Computed values

With PBEsol, we obtain for Ag5Te2Se (space group C2/c) a volume of 24.6 Å³/atom. With r²SCAN, we obtain for RbTlI2 (space group R-3m) a volume of 47.3 Å³/atom. Calculations on InSb2Se (space group R3m, no. 160) with rVV10 yield a volume of 30.3 Å³/atom. With PET-MAD-S 1.6 (machine-learned potential), we obtain for SrCaInN (space group Cmcm, no. 63) a volume of 24.4 Å³/atom. Calculations on PdAuNiSn2 (space group P3m1) with r²SCAN yield a volume of 18.4 Å³/atom. Calculations on Pd2AgAuZn (space group Cmcm, no. 63) with SG4 yield a volume of 15.1 Å³/atom. Calculations on Cu2GeSeS2 (space group Cc, no. 9) with r2SCAN+D3(BJ)-ATM yield a volume of 19.0 Å³/atom. With PBEsol, we obtain for Sr2MgS2Br2 (space group I4/mmm, no. 139) a volume of 26.3 Å³/atom. Calculations on Ta4Ga2N (space group Pbam, no. 55) with PET-MAD-S 1.6 (machine-learned potential) yield a volume of 15.3 Å³/atom. Calculations on Cs2RbI3 (space group Immm, no. 71) with r²SCAN yield a volume of 56.3 Å³/atom. With PBEsol, we obtain for CoTiRhSe4 (space group Cm) a volume of 17.0 Å³/atom. With r2SCAN+SOC, we obtain for HfAg5 (space group P4/mmm) a volume of 17.9 Å³/atom.